Calculated properties

compound, symmetry, method, result
La2MgGe3, "Pnma, No. 62", DFT-r2SCAN, Drude plasma energy ħΩ_p 0.90 eV; root-mean-square Fermi velocity 2.93 ×10⁵ m/s; interconnect figure of merit ρλ 197 ×10⁻¹⁶ Ω m²; smallest principal plasma frequency 0.75 eV; max. plasma freq. 1.02 eV; product of resistivity and electron mean free path along the most favourable axis 159 ×10⁻¹⁶ Ω m²
Na2GeS3, P21/c, DFT-r2SCAN, n-type DOS effective mass 0.60 m_e; conduction-band effective DOS at 300 K 1.2e+19 cm^-3; energy separation to the next conduction band 0.25 eV; effective mass of a hole (m*_h) 1.0 m_e; hole density-of-states effective mass 1.3 m_e; effective density of states in the valence band at 300 K 3.8e+19 cm^-3
PdTe, "Fm-3m, No. 225", DFT-r2SCAN, bare conduction-electron plasma energy E_p 8.57 eV; lowest volume plasmon energy E_p 16.16 eV; −Re(ε)/Im(ε) at a wavelength of 633 nm 5.0; solar absorptivity of the opaque material 17 %; luminous transmittance of a 10 nm thick film 58 %; absorptive part ε_2 of the interband dielectric function averaged from 800 to 2500 nm 22
C8H24As6BiN2RbS12, "R-3, No. 148", r2SCAN+rVV10, n-type DOS effective mass 0.84 m_e; conduction-band effective DOS at 300 K 1.9e+19 cm^-3; energy separation to the next conduction band 0.38 eV; effective mass of a hole (m*_h) 5.5 m_e; hole density-of-states effective mass 9.7 m_e; effective density of states in the valence band at 300 K 7.6e+20 cm^-3
HfZrTiNi4As4, "Pm, No. 6", DFT-r2SCAN, density of states at the Fermi energy including spin-orbit interaction 0.18 per eV per atom
YbY2S4, I-42d, r2SCAN with spin–orbit coupling, r2SCAN gap with SOC 0.08 eV
SrCu2(BO3)2, "I4/mcm, No. 140", r2SCAN shifted to the HSE06 gap, ordinary refractive index at 589 nm 1.84; refractive index n_c at 589 nm 1.61
ZrNi9Al2, "P4/mmm, No. 123", DFT-r2SCAN, nearest-neighbour Ni–Al distance 2.48 Å; minimum Ni–Ni interatomic distance 2.48 Å; nearest-neighbour Zr–Ni distance 2.56 Å
Pd4CuZn5, "P4/mmm, No. 123", DFT-r2SCAN, Drude plasma energy ħΩ_p 6.79 eV; root-mean-square Fermi velocity 10.1 ×10⁵ m/s; interconnect figure of merit ρλ 11.3 ×10⁻¹⁶ Ω m²; smallest principal plasma frequency 6.36 eV; max. plasma freq. 7.58 eV; product of resistivity and electron mean free path along the most favourable axis 9.82 ×10⁻¹⁶ Ω m²
Tl3MnIn3Br8, R-3m, DFT-HSE06, magnitude of the largest Mn magnetic moment within atomic spheres 4.59 μB
Ca3CrTa3N8, "R-3m, No. 166", DFT-r2SCAN, V_zz at the Ca nucleus -3.52 ×10²¹ V/m²; Ca quadrupolar asymmetry parameter η_Q 0.28; magnitude of C_Q(Ca) 3.47 MHz; highest zero-field quadrupole resonance frequency of the Ca nuclei 0.738 MHz; V_zz at the Cr nucleus -1.08 ×10²¹ V/m²; Cr quadrupolar asymmetry parameter η_Q 0.14
Ca2MgZnN, "P4/mmm, No. 123", DFT-r2SCAN, volume per atom 20 Å^3/atom